Calculated properties

Task: estimate the PBEsol on r2SCAN geometries result for Pt migration by the vacancy mechanism in Nb2N (space group P-31m) (on Nb's site, paired with a vacancy of Nb) (remark: not checked against measurements).
Answer: solute-vacancy binding energy (positive if they attract) 0.26 eV

Task: estimate the r2SCAN result for the P_Ge–V_Ge complex in α-quartz germanium dioxide (space group No. 152) (ground-state structure at each charge state q) (remark: depends on the cell's size; not checked against measurements).
Answer: lowest principal value of the elastic dipole (positive if it expands the crystal) (charge -1, Fermi level at the valence band top) -20.4 eV, middle principal value of the elastic dipole (positive if it expands the crystal) (charge -1, Fermi level at the valence band top) -6.2 eV and highest principal value of the elastic dipole (positive if it expands the crystal) (charge -1, Fermi level at the valence band top) 1.2 eV

Q: What does r2SCAN+rVV10 give for a 4-atom Sb cluster on 4H-SiC(0001), with one H on each top Si atom (lowest flat-lying form)?
A: The shortest Sb-Sb distance within the cluster is 2.77 Å, the shortest distance to a surface H atom is 3.06 Å, the net Bader charge on the cluster is 0.05 e, the net Hirshfeld spin moment on the cluster is 0.0 μB and the adhesion energy against the free cluster frozen in this shape (positive if bound) is 0.44 eV.

Task: estimate the CCSD(T)//ωB97X-D3(BJ) result for the gas-phase dissociation La(NCO)3 → La(NCO)2 + NCO (remark: not checked against measurements).
Answer: bond dissociation energy at 0 K 5.25 eV